Calculated properties

rocksalt BaSe, under 3 GPa pressure by WC -> computed direct gap Eg,dir 1.858 eV; vs lab value: BaSe (NaCl type, Fm-3m) at ambient pressure: smallest direct gap = 3.66 eV (single crystal, 2 K, direct gap at X point)